DFT results

crystal & case & method & remark & result \\
\hline
isolated slab with 12 metal-atom layers built from bulk non-polar Pbcn Hf0.5Zr0.5O2 in the (011) orientation & indices defined for lattice constants 4.9, 5.7, 5.2 Å, hafnium and zirconium occupying alternate planes, nothing adsorbed & PBEsol on r2SCAN+rVV10 geometries & not checked against measurements & specific surface energy (mean of both faces) 1.6 J/m^2; relative energy with the bulk monoclinic (P21/c) phase set to zero 459.4 meV per cation; bulk energy difference ΔE, parent phase minus monoclinic (P21/c) phase 146.2 meV per cation; absolute vacuum-level difference between the two surfaces 0.37 eV \\
substrate-free HfO2 film 8 cation layers thick, cut parallel to the (010) plane of the monoclinic P21/c crystal & without adsorbed species & HSE06 on r2SCAN+rVV10 geometries & not checked against measurements & specific surface energy (mean of both faces) 1.5 J/m^2; relative energy with the bulk monoclinic (P21/c) phase set to zero 299.0 meV per cation; absolute vacuum-level difference between the two surfaces 0.00 eV \\
isolated slab with 5 metal-atom layers built from bulk non-polar Pbcn ZrO2 in the (111) orientation & orientation given in the axes of a 5.0 × 5.6 × 5.2 Å cell, both faces clean & r2SCAN on r2SCAN+rVV10 geometries & not checked against measurements; the Pbcn crystal isn't quite a minimum; it may have no barrier to the lower form; only metastable & specific surface energy (mean of both faces) 1.3 J/m^2; relative energy with the bulk monoclinic (P21/c) phase set to zero 523.9 meV per cation; absolute vacuum-level difference between the two surfaces 0.01 eV \\